DFT results

Calculations on a neutral Au vacancy defect (8-fold site) in rhombohedral Ca4RhAu3 (R-3m) (supercell size: 32 atoms) with HSE06 yield a DOS within ~0.4 eV of E_F of 0.387 states/eV per atom. With HSE06, we obtain for substitutional Hf on the Ca site in tetragonal CaRh2Ge2 (I4/mmm) (1 in every 5 substituted) a DOS within ~0.4 eV of E_F of 0.289 states/eV per atom. Calculations on orthorhombic YbAuIn2 (Cmcm) with r2SCAN+SOC yield a DOS within ~0.4 eV of E_F of 2.603 states/eV per atom. With LDA, we obtain for substitutional Zn on the Co site (site 1 of 7) in trigonal FeCo7Pd4 (P3m1) (14.3% Zn doping) a DOS within ~0.4 eV of E_F of 1.194 states/eV per atom, a spin polarization P close to the Fermi level of -43.23 %, a net spin magnetization integrated over the cell of 13.37 μ_B and a maximum local spin moment of 2.389 μ_B.